{"formula": "CoNbGe", "sg": "Pnma", "case": "(010) facet, 7.4 Å film", "xc": "r2SCAN+rVV10", "work function Φ [eV]": 4.6}
{"formula": "Sc3Te2Se2", "sg": "C2/m", "case": "(110) surface, 11.1 Å film", "xc": "HSE06", "work function Φ [eV]": 4.0}
{"formula": "PtCoGe4", "sg": "R-3m", "case": "(11-20) facet, 4.1 Å film", "xc": "BEEF-vdW", "work function Φ [eV]": 4.7}
{"formula": "Fe4Mn", "sg": "Fmmm", "case": "(001) facet, 9.9 Å film", "xc": "r2SCAN", "work function Φ [eV]": 4.8}
{"formula": "Sn4Ni3Pt2", "sg": "P3m1", "case": "(11-20) facet, 4.2 Å film", "xc": "PBEsol", "work function Φ [eV]": 4.5}
{"formula": "ZnRh3Hf4", "sg": "I4/mmm", "case": "(100) facet, 6.9 Å film", "xc": "r2SCAN", "remark": "doubtful: the cells may differ in a second way, such as a distortion that only some of them made, so their differences needn't come from the stated change", "work function Φ [eV]": 4.2}
{"formula": "Bi2SnHg", "case": "thin film exposing the (11-20) face, about 9 Å thick ({110} on the underlying cubic axes)", "xc": "AM05", "work function Φ [eV]": 4.0}
{"formula": "BaTaSe3", "sg": "P63/mmc", "case": "(10-10) surface, 12.3 Å film", "xc": "PBEsol", "work function Φ [eV]": 3.3}